First-principles data

F$_{6}$Hg$_{3}$SiTe$_{2}$ (space group C2/m, No. 12)
functional: r²SCAN+rVV10
minimum Si–F interatomic distance: 1.70 Å
minimum Hg–Te interatomic distance: 2.65 Å

NiAl2 (space group I4/mmm)
functional: r2SCAN
minimum Ni–Al interatomic distance: 2.40 Å

Ac$_{2}$IrO$_{6}$ (space group P2$_{1}$/c, No. 14)
functional: r2SCAN
minimum Ir–O interatomic distance: 1.92 Å
minimum Ac–O interatomic distance: 2.52 Å

BaCa$_{3}$Se$_{4}$ (space group P6$_{3}$/mmc, No. 194)
functional: r²SCAN+rVV10
minimum Ca–Se interatomic distance: 2.97 Å
minimum Ba–Se interatomic distance: 3.23 Å

Cl$_{3}$CuFeI (space group P1, No. 1)
functional: r²SCAN+U+rVV10
minimum Fe–Cl interatomic distance: 2.23 Å
minimum Cu–Cl interatomic distance: 2.29 Å
minimum Cu–I interatomic distance: 2.55 Å

S$_{3}$SeSi$_{2}$Y$_{6}$ (space group C2/m, No. 12)
functional: r2SCAN
minimum Y–Si interatomic distance: 2.77 Å
minimum Y–S interatomic distance: 2.79 Å
minimum Y–Se interatomic distance: 2.90 Å

Bi$_{2}$Mg$_{4}$RbSb (space group P4/mmm, No. 123)
functional: r²SCAN+rVV10
minimum Mg–Bi interatomic distance: 2.88 Å
minimum Mg–Sb interatomic distance: 2.99 Å
minimum Rb–Bi interatomic distance: 3.98 Å

C$_{7}$H$_{9}$Cl$_{2}$GaN (space group C2/m, No. 12)
functional: r²SCAN+rVV10
minimum H–C interatomic distance: 1.09 Å
minimum N–C interatomic distance: 1.34 Å
nearest-neighbour C–C distance: 1.39 Å
minimum N–Ga interatomic distance: 2.01 Å
minimum Ga–Cl interatomic distance: 2.20 Å

Pd14InGa (space group P4/mmm)
functional: r2SCAN
minimum Pd–Ga interatomic distance: 2.73 Å
nearest-neighbour Pd–Pd distance: 2.75 Å
minimum Pd–In interatomic distance: 2.77 Å

Li$_{6}$O$_{7}$Rh$_{2}$ (space group P$\bar{1}$, No. 2)
functional: r2SCAN
minimum Li–O interatomic distance: 1.90 Å
minimum Rh–O interatomic distance: 1.91 Å

AlHfNb$_{2}$ (space group P2$_{1}$/m, No. 11)
functional: r2SCAN
minimum Nb–Al interatomic distance: 2.77 Å
nearest-neighbour Nb–Nb distance: 2.77 Å
minimum Hf–Al interatomic distance: 2.85 Å

In$_{4}$Mg$_{5}$Pd (space group P4/mmm, No. 123)
functional: r2SCAN
minimum Mg–Pd interatomic distance: 2.74 Å
minimum Mg–In interatomic distance: 3.14 Å

AlNiRuV (space group F$\bar{4}$3m, No. 216)
functional: r2SCAN
minimum Ni–Al interatomic distance: 2.55 Å
minimum V–Ni interatomic distance: 2.55 Å
minimum V–Ru interatomic distance: 2.55 Å

Ac$_{2}$KO$_{5}$Ru (space group P4/mbm, No. 127)
functional: r2SCAN
minimum Ru–O interatomic distance: 1.94 Å
minimum Ac–O interatomic distance: 2.48 Å
minimum K–O interatomic distance: 2.95 Å

Br$_{3}$H$_{4}$InN (space group P$\bar{1}$, No. 2)
functional: r²SCAN+rVV10
minimum N–H interatomic distance: 1.03 Å
minimum H–Br interatomic distance: 2.40 Å
minimum In–Br interatomic distance: 2.67 Å

Co$_{6}$RuSc$_{12}$ (space group Im$\bar{3}$, No. 204)
functional: r2SCAN
nearest-neighbour Co–Co distance: 2.16 Å
minimum Sc–Co interatomic distance: 2.50 Å
minimum Sc–Ru interatomic distance: 3.08 Å

Ag$_{12}$Ga$_{3}$Sn (space group P4/mmm, No. 123)
functional: r2SCAN
minimum Ag–Ga interatomic distance: 2.86 Å
nearest-neighbour Ag–Ag distance: 2.88 Å
minimum Ag–Sn interatomic distance: 2.92 Å

Au$_{6}$HfSc (space group Pmm2, No. 25)
functional: r2SCAN
nearest-neighbour Au–Au distance: 2.85 Å
minimum Hf–Au interatomic distance: 2.87 Å
minimum Sc–Au interatomic distance: 2.88 Å

Ge$_{4}$La$_{3}$ (space group Cmcm, No. 63)
functional: r2SCAN
nearest-neighbour Ge–Ge distance: 2.60 Å
minimum La–Ge interatomic distance: 3.12 Å

Mo$_{4}$V$_{5}$ (space group I4/mmm, No. 139)
functional: r2SCAN
nearest-neighbour V–V distance: 2.62 Å
nearest-neighbour Mo–Mo distance: 2.64 Å
minimum V–Mo interatomic distance: 2.64 Å

MnTa$_{2}$ (space group Cmcm, No. 63)
functional: r2SCAN
minimum Ta–Mn interatomic distance: 2.62 Å

Mg$_{2}$Pt$_{9}$Zr (space group P4/mmm, No. 123)
functional: r2SCAN
minimum Mg–Pt interatomic distance: 2.76 Å
nearest-neighbour Pt–Pt distance: 2.78 Å
minimum Zr–Pt interatomic distance: 2.80 Å

LaY2S3 (space group P-3m1)
functional: r2SCAN
minimum Y–S interatomic distance: 2.74 Å
minimum La–S interatomic distance: 2.94 Å

AmO$_{4}$Pa (space group P4/mmm, No. 123)
functional: r2SCAN
minimum Pa–O interatomic distance: 2.31 Å
minimum Am–O interatomic distance: 2.41 Å